Calculated properties

1. X₁-La₂SiO₅ (101̄) on tetragonal CuBSe₂ (110): r2SCAN+rVV10 with HSE06 band edges valence band lineup (La₂SiO₅ measured from CuBSe₂) -2.58 eV, conduction band lineup (La₂SiO₅ measured from CuBSe₂) 1.32 eV
2. chalcopyrite MgGeAs₂ (001) on tetragonal InGaAs₂ (001) [zincblende (100)]: r2SCAN+rVV10 with HSE06 band edges valence band lineup (MgGeAs₂ measured from InGaAs₂) -0.182 eV, conduction band lineup (MgGeAs₂ measured from InGaAs₂) 0.772 eV